DD-r2SCANH predicts that GaB4P4Sb (I-4, No. 82) has a computed band gap Eg of 1.7 eV.
PET-OMat-S+D3(BJ) (machine-learned potential) gives ordered Rb0.5K2.5P (P3m1, No. 156) an average volume per atom of 35 Å^3/atom.
CHGNet 0.3.0 (machine-learned potential) predicts that TeSnO4 (P2_13, No. 198) (remark: without LO-TO splitting) has a highest Γ-point phonon frequency of 699 cm-1.
PBEsol predicts that YAlF6 (Fm-3m) (+3% biaxial strain in the (001) plane, other dimensions held) has a static dielectric constant κ of 6.
PBEsol gives InB4N5 (Imm2, No. 44) (pressure: 1.5 GPa) an average volume per atom of 7 Å^3/atom.
r2SCAN+D3(BJ) predicts that TiZr2S3Se3 (P3m1, No. 156) has a harmonic average of the effective mass of holes over crystal directions of 0.231 m_0.
HSE06 predicts that CdBe4Te5 (I-4m2) has a computed band gap Eg of 2.5 eV.
r2SCAN gives silver (Fm-3m, No. 225) an electronic density of states near the Fermi level (within about 0.2 eV) of 0.257 states/eV per atom, an average band velocity magnitude at EF of 14.73 10⁵ m/s, an intraband plasma frequency ωp (isotropic average) of 9.341 eV and a product of resistivity and electron mean free path, averaged over directions of 8.483 10⁻¹⁶ Ω m². Measurements on it find a plasma energy of 9.17 eV (Drude fit to measured dielectric function).
PBEsol predicts that GaAl3B2P6 (P3m1) has a harmonic average of the effective mass of holes over crystal directions of 0.369 m_0, a polycrystalline shear modulus in the Voigt-Reuss-Hill approximation of 57.20 GPa, a Hill Young's modulus EH of 144.0 GPa, a c11 of 173.5 GPa and a c12 of 55.38 GPa.
LDA gives CoRh3O8 (R-3m) an electronic density of states near the Fermi level (within about 0.4 eV) of 0.870 states/eV per atom, an electron spin polarization in an energy window around EF of -7.18 % and a highest spin magnetic moment among all atomic sites of 0.426 μB.
MACE-MPA-0 (machine-learned potential) predicts that HfAu (P4/nmm, No. 129) (lattice parameters set to TaAu values) (remark: without LO-TO splitting) has a highest Γ-point phonon frequency of 180 cm-1.
HSE06 predicts that MoSi2-type Ti2Pd (I4/mmm) (-2.25% uniaxial strain along [100], other dimensions held) has a lowest ω_opt(Γ) (< 0 if imaginary) of 156.8 cm-1.
PBEsol gives Ag10InSn (C2/m, No. 12) a lowest ω_opt(Γ) (< 0 if imaginary) of 55.78 cm-1.
HSE06 predicts that TiTaCN (P31m, No. 157) (remark: doubtful: it includes the strain energy of another functional's geometry) has a ΔHf of -0.8 eV atom⁻¹.
HSE06 predicts that ordered Mg0.5Zn0.5Lu (Fm-3m, No. 225) has a ΔHf of -0.2 eV atom⁻¹.
r2SCAN gives ordered Ga0.5Al0.5As (R3m, No. 160) an average volume per atom of 23 Å^3/atom.